DFT results

Calculations on RaGe (space group Cmcm) with r2SCAN yield a formation energy from the elements of -0.6 eV/atom. With PBE, we obtain for SnTi3B (space group Pm-3m) a formation energy from the elements of -0.5 eV/atom. With r2SCAN+rVV10, we obtain for ReCs2F6 (space group P-3m1) a net magnetic moment μ of 0.0 μ_B/atom. Calculations on Mn3(BO3)2 (space group R32) with r2SCAN+U yield a formation energy from the elements of -2.3 eV/atom.